First-principles data

Compound, Symmetry, Functional, Ag 4d partial density of states at the Fermi level per eV per Ag atom, Al 3p partial density of states at the Fermi level per eV per Al atom
tetragonal Ag2 Al1 Mg3, No. 123, r²SCAN, 0.025, 0.37